Calculated properties

| Formula | Case | Theory | Remark | Potential energy with respect to the substrate at rest and the projectile at infinite separation [eV] |
|---|---|---|---|---|
| bare monoclinic HfO2(-111) | one impact of a neutral 25 eV Cl atom, incident along the normal, aimed at a point 0.1 Å from the highest Hf atom, on a line that passes 1.69 Å from O at the top and 0.10 Å from Hf 0.9 Å below the top, slab at 0 K, at the moment of the greatest force on the projectile | r2SCAN+rVV10 on r2SCAN geometries | not checked against measurements; one trajectory, not a mean | 20.46 |
| Cl/Si(100)-(2×1) (two Cl per dimer, one on each atom) | one impact of a neutral 35 eV Ar atom, incident along the normal, on a line that passes 1.91 Å from Si 1.2 Å below the top and 0.14 Å from Si 2.5 Å below the top, slab at 0 K, at the moment of the greatest force on the projectile | r²SCAN | not checked against measurements; one trajectory, not a mean | 18.18 |
| clean Pt(111) surface | one impact of a neutral 6.8 eV Xe atom, 45° off-normal incidence, aimed along a line 1.84 Å from one top-layer Pt atom and 1.91 Å from another, substrate temperature 0 K, at the instant of maximum force on the projectile | RPBE on r2SCAN geometries | not checked against measurements; one trajectory, not a mean | 2.86 |
| bare W(100) | one impact of a neutral 25 eV He atom, incident along the normal, on a line that passes 1.36 Å from W at the top and 1.23 Å from W 1.5 Å below the top, slab at 0 K, at the moment of the greatest force on the projectile | r2SCAN+rVV10 on r2SCAN geometries | not checked against measurements; one trajectory, not a mean | 15.96 |
| bare Cu(111) | one impact of a neutral 50 eV Ar atom, incident along the normal, aimed at a point 0.1 Å from the middle of the widest gap between the top atoms, on a line that passes 1.36 Å from Cu at the top and 1.47 Å from Cu at the top, slab at 0 K, at the moment of the greatest force on the projectile | RPBE on r2SCAN geometries | not checked against measurements; one trajectory, not a mean | 19.61 |
| graphite (0001) substrate | one impact of a neutral 14 eV Ar atom, 60° off-normal incidence, aimed along a line 1.74 Å from one top-layer C atom and 1.03 Å from another, substrate temperature 0 K, at the instant of maximum force on the projectile | r2SCAN+rVV10 on r2SCAN geometries | not checked against measurements; one trajectory, not a mean | 2.38 |
| amorphous SiO2 with 1.4 free OH per nm² | one impact of a neutral 25 eV Ar atom, incident along the normal, aimed at a point 0.1 Å from the middle of the widest gap between the top atoms, on a line that passes 0.78 Å from O 3.4 Å below the top and 1.48 Å from Si 3.7 Å below the top, slab at 0 K, at the moment of the greatest force on the projectile | RPBE on r2SCAN geometries | not checked against measurements; one trajectory, not a mean; a learned potential made the glass | 8.69 |
| adsorbate-free Si0.5Ge0.5(100) with p(2×2) dimer buckling | one impact of a neutral 50 eV Ar atom, incident at 75° from the normal, on a line that passes 1.98 Å from Ge at the top and 1.95 Å from Si 0.9 Å below the top, slab at 0 K, at the moment of the greatest force on the projectile | r2SCAN+rVV10 on r2SCAN geometries | not checked against measurements; one trajectory, not a mean | 3.93 |
| monolayer MoS2 | one impact of a neutral 5 eV H atom, incident along the normal, on a line that passes 1.44 Å from S at the top and 1.89 Å from S at the top, slab at 0 K, at the moment of the greatest force on the projectile | PBEsol on r2SCAN geometries | not checked against measurements; one trajectory, not a mean | 0.17 |